We ran DFT (r2SCAN) on S at an interstitial site (Sᵢ) in tetragonal SrNb₄O₆ (#123) (remark: with one O atom pushed out of its site, with the framework broken) and found that its binding energy for single-S insertion is 0.49 eV. We ran DFT (r2SCAN) on S at an interstitial site (Sᵢ) in orthorhombic TiTaSi (#70) and found that its binding energy for single-S insertion is -1.52 eV, its ΔV on adding one S atom is 16.2 Å3 and its ΔM_tot of the cell on adding one S atom is 0.57 μB. When interstitial S in TaV5C4 (C2/m) is calculated with DFT (r2SCAN), the binding energy for single-S insertion is 0.23 eV, the ΔV on adding one S atom is 11.1 Å3 and the ΔM_tot of the cell on adding one S atom is 0.00 μB. We ran DFT (r2SCAN) on S at an interstitial site (Sᵢ) in hexagonal Nb₅Si₃ and found that its binding energy for single-S insertion is 2.96 eV, its ΔV on adding one S atom is 9.1 Å3 and its ΔM_tot of the cell on adding one S atom is 0.00 μB. When interstitial S in PtSi64 (R-3m) is calculated with DFT (r2SCAN) (remark: with the framework broken), the binding energy for single-S insertion is -1.31 eV. When S at an interstitial site (Sᵢ) in tetragonal Ti₄TaN₄ (#87) is calculated with DFT (r2SCAN) (remark: with one N atom pushed out of its site, with the framework broken), the binding energy for single-S insertion is -0.44 eV. When S at an interstitial site (Sᵢ) in orthorhombic SrNbO₃ is calculated with DFT (r2SCAN) (remark: with the framework broken), the binding energy for single-S insertion is -0.94 eV. We ran DFT (r2SCAN) on S at an interstitial site (Sᵢ) in rhombohedral Zr₄MoC₅ (#166) (remark: with one C atom pushed out of its site, with the framework broken) and found that its binding energy for single-S insertion is -0.22 eV. When S at an interstitial site (Sᵢ) in hexagonal Ti₃SiN₂ (#194) is calculated with DFT (r2SCAN) (remark: with one N atom pushed out of its site, with the framework broken), the binding energy for single-S insertion is -1.76 eV. We ran r2SCAN+rVV10 on S at an interstitial site (Sᵢ) in cubic InGa₇Sb₈ (#216) (remark: with the framework broken) and found that its binding energy for single-S insertion is -0.77 eV. When interstitial S in Sc2Zr3N4 (P-3m1) is calculated with DFT (r2SCAN) (remark: with one N atom pushed out of its site, with the framework broken), the binding energy for single-S insertion is 2.77 eV. We ran DFT (r2SCAN) on S at an interstitial site (Sᵢ) in orthorhombic V₄C₃ (#65) and found that its binding energy for single-S insertion is -0.78 eV, its ΔV on adding one S atom is 14.3 Å3 and its ΔM_tot of the cell on adding one S atom is 0.00 μB.